First-principles data

## gallium phosphide (GaP) (F-43m, cubic), in tension along [110], other stresses relaxed
HSE06 on r2SCAN geometries results
remark: the same calculation in r2SCAN missed its lab check
ideal tensile strength estimated at the r2SCAN peak strain: 19.3 GPa

## gold (Au) (Fm-3m, cubic), in tension along [100], other stresses relaxed
DFT-r2SCAN results
remark: this method missed its lab check; in r2SCAN an instability sets in before the peak
ideal tensile strength σ_ideal at the first Cauchy stress maximum: 12.9 GPa
normalised ideal strength σid/E: 0.437

## aluminum nitride (AlN) (P63mc, hexagonal), wurtzite structure, in tension along [2-1-10], other stresses relaxed
DFT-r2SCAN results
remark: this method missed its lab check
ideal tensile strength σ_ideal at the first Cauchy stress maximum: 37.0 GPa
normalised ideal strength σid/E: 0.105

## silicon (Si) (Fd-3m, cubic), ordered alloy with tin at a site fraction x = 1/16 on the silicon sublattice, neutral Si15Sn cell of symmetry F-43m, in tension along [111], other stresses relaxed
RPBE results
remark: not checked against measurements; earlier instabilities weren't tested
ideal tensile strength σ_ideal at the first Cauchy stress maximum: 16.2 GPa
engineering strain corresponding to the ideal tensile strength: 17.5 %
solute-induced relative change in the host's ideal strength in tension: -11.9 %

## germanium (Ge) (Fd-3m, cubic), ordered alloy with tin at a site fraction x = 1/2 on the germanium sublattice, neutral GeSn cell of symmetry F-43m, in tension along [111], other stresses relaxed
DFT-r2SCAN results
remark: not checked against measurements; earlier instabilities weren't tested
ideal tensile strength σ_ideal at the first Cauchy stress maximum: 10.9 GPa
engineering strain corresponding to the ideal tensile strength: 17.5 %
solute-induced relative change in the host's ideal strength in tension: -25.2 %

## carbon (C) (Fd-3m, cubic), in tension along [221], other stresses relaxed
HSE06 on r2SCAN geometries results
remark: the same calculation in r2SCAN missed its lab check
ideal tensile strength estimated at the r2SCAN peak strain: 103.5 GPa

## HfO2 (P21/c), baddeleyite structure, axes a < b < c, β = 100°, in tension along [001], other stresses relaxed
RPBE results
remark: the same calculation in r2SCAN missed its lab check; the crystal gives way abruptly
ideal tensile strength σ_ideal at the first Cauchy stress maximum: 10.9 GPa

## cadmium telluride (CdTe) (F-43m, cubic), in tension along [110], other stresses relaxed
DFT-PBEsol results
remark: the same calculation in r2SCAN missed its lab check
ideal tensile strength σ_ideal at the first Cauchy stress maximum: 4.93 GPa

## nickel monoaluminide (NiAl) (Pm-3m, cubic), under a constant hydrostatic pressure of 4 GPa, in tension along [111], other stresses relaxed, stress and strain counted from the hydrostatic state
RPBE results
remark: not checked against measurements; in r2SCAN an instability sets in before the peak
ideal tensile strength σ_ideal at the first Cauchy stress maximum: 22.7 GPa
engineering strain corresponding to the ideal tensile strength: 25 %

## Si substituting for Mo at the Σ9 (114)[1-10] symmetric tilt grain boundary in bcc Mo, one Si atom per 0.21 nm² of boundary, pulled along its normal at 0 K with the lateral lattice held, 36-site bicrystal 4.5 Å across at its narrowest with boundaries 14 Å apart
DFT-r2SCAN results
remark: not checked against measurements; usually a few % past an instability
ideal tensile strength σ_max (peak normal stress): 26.3 GPa

## InAs (F-43m), in tension along [110], other stresses relaxed
DFT-PBEsol results
remark: the same calculation in r2SCAN missed its lab check
ideal tensile strength σ_ideal at the first Cauchy stress maximum: 8.06 GPa

## boron nitride (BN) (F-43m, cubic), in tension along [100], other stresses relaxed
DFT-r2SCAN results
remark: this method missed its lab check; in r2SCAN an instability sets in before the peak
ideal tensile strength σ_ideal at the first Cauchy stress maximum: 189.8 GPa
normalised ideal strength σid/E: 0.249

## alumina (Al2O3) (R-3c, rhombohedral), corundum-type structure, in tension along [0001], other stresses relaxed
HSE06 on r2SCAN geometries results
remark: the same calculation in r2SCAN missed its lab check; in r2SCAN an instability sets in before the peak
ideal tensile strength estimated at the r2SCAN peak strain: 66.3 GPa

## silicon nitride (Si3N4) (P63/m, hexagonal), β-Si3N4-type structure, in tension along [10-11], other stresses relaxed
DFT-r2SCAN results
remark: this method missed its lab check
ideal tensile strength σ_ideal at the first Cauchy stress maximum: 64.3 GPa
normalised ideal strength σid/E: 0.194

## molybdenum disilicide (MoSi2) (I4/mmm, tetragonal), C11b structure, under a constant hydrostatic tension of 2 GPa, in tension along [100], other stresses relaxed, stress and strain counted from the hydrostatic state
RPBE results
remark: not checked against measurements; in r2SCAN an instability sets in before the peak
ideal tensile strength σ_ideal at the first Cauchy stress maximum: 33.2 GPa
engineering strain corresponding to the ideal tensile strength: 15 %

## gallium nitride (GaN) (P63mc, hexagonal), ordered alloy with beryllium at a site fraction x = 1/8 on the gallium sublattice, wurtzite structure, neutral Ga7BeN8 cell of symmetry P3m1, in tension along [0001], other stresses relaxed
DFT-r2SCAN results
remark: not checked against measurements; earlier instabilities weren't tested
ideal tensile strength σ_ideal at the first Cauchy stress maximum: 26.0 GPa
engineering strain corresponding to the ideal tensile strength: 9.4 %
solute-induced relative change in the host's ideal strength in tension: -24.7 %

## gallium arsenide (GaAs) (F-43m, cubic), ordered alloy with cadmium at a site fraction x = 1/8 on the gallium sublattice, neutral Ga7CdAs8 cell of symmetry F-43m, in tension along [111], other stresses relaxed
RPBE results
remark: not checked against measurements; earlier instabilities weren't tested
ideal tensile strength σ_ideal at the first Cauchy stress maximum: 8.47 GPa
engineering strain corresponding to the ideal tensile strength: 14.1 %
solute-induced relative change in the host's ideal strength in tension: -11.5 %

## tantalum carbide (TaC) (Fm-3m, cubic), in tension along [100], other stresses relaxed
DFT-r2SCAN results
remark: this method missed its lab check; in r2SCAN an instability sets in before the peak
ideal tensile strength σ_ideal at the first Cauchy stress maximum: 43.1 GPa
normalised ideal strength σid/E: 0.057

## CoSi2 (Fm-3m), fluorite-type structure, under a constant hydrostatic pressure of 8 GPa, in tension along [111], other stresses relaxed, stress and strain counted from the hydrostatic state
DFT-r2SCAN results
remark: not checked against measurements; the structure may change to another form before the highest stress; in r2SCAN an instability sets in before the peak
ideal tensile strength σ_ideal at the first Cauchy stress maximum: 43.5 GPa
engineering strain corresponding to the ideal tensile strength: 32.5 %

## zinc oxide (ZnO) (P63mc, hexagonal), wurtzite structure, in tension along [2-1-10], other stresses relaxed
DFT-PBEsol results
remark: the same calculation in r2SCAN missed its lab check
ideal tensile strength σ_ideal at the first Cauchy stress maximum: 16.1 GPa

## gallium oxide (Ga2O3) (C2/m, monoclinic), β-gallia-type structure, axes b < c < a, β = 104°, in tension along [100], other stresses relaxed
DFT-PBEsol results
remark: the same calculation in r2SCAN missed its lab check
ideal tensile strength σ_ideal at the first Cauchy stress maximum: 11.4 GPa

## rhodium (Rh) (Fm-3m, cubic), in tension along [110], other stresses relaxed
RPBE results
remark: the same calculation in r2SCAN missed its lab check
ideal tensile strength σ_ideal at the first Cauchy stress maximum: 17.9 GPa

## ruthenium (Ru) (P63/mmc, hexagonal), in tension along [10-11], other stresses relaxed
DFT-PBEsol results
remark: the same calculation in r2SCAN missed its lab check
ideal tensile strength σ_ideal at the first Cauchy stress maximum: 30.7 GPa

## Pb solute occupying a host-atom site in the Σ5 (210)/[001] symmetric tilt GB of fcc Cu, one Pb atom per 0.14 nm² of boundary, pulled along its normal at 0 K with the lateral lattice held, 30-site bicrystal 3.6 Å across at its narrowest with boundaries 12 Å apart
RPBE results
remark: not checked against measurements; usually a few % past an instability
ideal tensile strength σ_max (peak normal stress): 6.8 GPa

## magnesium oxide (MgO) (Fm-3m, cubic), in tension along [100], other stresses relaxed
DFT-PBEsol results
remark: the same calculation in r2SCAN missed its lab check; in r2SCAN an instability sets in before the peak
ideal tensile strength σ_ideal at the first Cauchy stress maximum: 16.0 GPa

## SrTiO3 (Pm-3m), cubic perovskite structure, in tension along [100], other stresses relaxed
DFT-PBEsol results
remark: the same calculation in r2SCAN missed its lab check; in r2SCAN the structure is unstable, or nearly so, even before it's strained; earlier instabilities weren't tested
ideal tensile strength σ_ideal at the first Cauchy stress maximum: 24.2 GPa

## Al (Fm-3m), in tension along [210], other stresses relaxed
RPBE results
remark: the same calculation in r2SCAN missed its lab check
ideal tensile strength σ_ideal at the first Cauchy stress maximum: 5.01 GPa

## silicon carbide (SiC) (F-43m, cubic), in tension along [100], other stresses relaxed
RPBE results
remark: the same calculation in r2SCAN missed its lab check
ideal tensile strength σ_ideal at the first Cauchy stress maximum: 86.1 GPa

## NiSi (Pnma), MnP-type structure, axes b < a < c, in tension along [110], other stresses relaxed
DFT-r2SCAN results
remark: this method missed its lab check; the structure may change to another form before the highest stress; not well converged with the k-mesh, so an early peak may not be real
ideal tensile strength σ_ideal at the first Cauchy stress maximum: 20.2 GPa
normalised ideal strength σid/E: 0.065

## PtAl2 (Fm-3m), fluorite-type structure, in tension along [111], other stresses relaxed
RPBE results
remark: the same calculation in r2SCAN missed its lab check; in r2SCAN an instability sets in before the peak
ideal tensile strength σ_ideal at the first Cauchy stress maximum: 15.3 GPa

## tantalum nitride (TaN) (P-6m2, hexagonal), WC-type structure, in tension along [0001], other stresses relaxed
RPBE results
remark: the same calculation in r2SCAN missed its lab check; in r2SCAN an instability sets in before the peak
ideal tensile strength σ_ideal at the first Cauchy stress maximum: 104.8 GPa

## Pt2Si (I4/mmm), in tension along [110], other stresses relaxed
RPBE results
remark: the same calculation in r2SCAN missed its lab check
ideal tensile strength σ_ideal at the first Cauchy stress maximum: 5.16 GPa